Computed values

PBEsol+DMFT gives a neutral Al-on-Cu antisite defect (Al(Cu)) in Ru2CuAl3 in P4/mmm (calculated in a cell of 24 atoms) a largest local d moment surviving at long times in the paramagnet of 0.056 μB and a maximum instantaneous local moment of a d shell of 1.367 μB.